At the DFT (r2SCAN) level, a Zr_Ti center (next to 6 Al and 6 Ti) in titanium aluminide (space group Pmma, #51) (substituted fraction x = 1/16) shows a lattice constant a of 5.837 angstrom, a unit-cell parameter b of 3.922 angstrom, a c-axis length of 5.744 angstrom, a mean distance between the dopant and its 12 nearest neighbours of 2.892 angstrom and a change in cell volume per atom of 1.180 %. At the DFT (r2SCAN) level, a Rb_Cs center in Au1 Cs1 H3 N1 (space group C2/c, #15) (substituted fraction x = 1/8) shows a lattice constant a of 7.600 angstrom, a unit-cell parameter b of 6.975 angstrom, a c-axis length of 16.55 angstrom, a mean distance between the dopant and its 14 nearest neighbours of 3.359 angstrom and a change in cell volume per atom of -1.140 %. At the DFT (r2SCAN) level, CsCrVCl6 (space group P312) shows a lattice constant a of 6.281 angstrom and a c-axis length of 7.921 angstrom. According to DFT (r2SCAN), Pb3CdSn3Te7 (space group P1) has a lattice constant a of 4.536 angstrom, a unit-cell parameter b of 7.827 angstrom and a c-axis length of 13.61 angstrom.